Calculated properties

ScYSr3O6 (space group R-3c) by r2SCAN+U, at the ground state's structure → estimated EC − E_5d(Ce³⁺) 0.72 eV
TaMnSr2O6 (space group I4/m) by r2SCAN → largest local moment 3.22 μ_B, μ_0M_s 0.00 T, min(E_non-FM) − EFM -9 meV per magnetic atom
(010)-oriented AlGaSe3 surface (space group Cmc2_1) by r2SCAN+rVV10 → surface energy γ 0.14 J m-2
Zn2Rb2O3 (space group C2/m) by G0W0@r2SCAN, before the exciton → calculated G0W0 band gap without excitonic effects 3.66 eV
(01-12)-oriented CdPoO3 surface (space group R-3) by r2SCAN → ionisation energy 5.16 eV
Ti3O4 (space group Cmmm) by r2SCAN → net magnetization 0.00 μ_B/atom
(101)-oriented BiAsO3 surface (space group P2/c) by r2SCAN → surface energy γ 0.07 J m-2
W5Ge3 (space group I4/mcm) by r2SCAN → net magnetization 0.00 μ_B/atom
Mn3Sc4Cr2O12 (space group I41/amd), (001) surface by r2SCAN → ΔE_ads of undissociated H2 at the r²SCAN level -0.10 eV
Sc3CO2 (space group Immm) by r2SCAN → bulk modulus B 182 GPa
ordered V3Ge0.5Si0.5 (space group Pm-3) by r2SCAN → shear modulus 84 GPa, elastic modulus (E) 222 GPa
Al4CoSr (space group Pmma) by PBEsol → net magnetization 0.00 μ_B/atom